When In₄Mg₃ in Cmmm is calculated with r2SCAN, the unscreened Drude ħω_p is 7.93 eV, the lowest principal unscreened plasma frequency is 6.77 eV, the energy of the lowest plasmon mode is 11.58 eV, the LSPR quality factor −ε′/ε″ (λ = 633 nm) is 1.4, the solar absorptance α_s (opaque) is 15 % and the light transmittance τ_v of a 10 nm layer is 15 %.
When O₆TaW in Fm-3m is calculated with r2SCAN, the volume is 14.4 Å^3/atom.
We ran r2SCAN on Ca2MgSn in P4/mmm and found that its heat of formation is -0.47 eV per atom.
When ordered Rb₀.₅Li₀.₅USe₂ in Cmcm is calculated with r²SCAN+rVV10, the heat of formation is -1.58 eV per atom.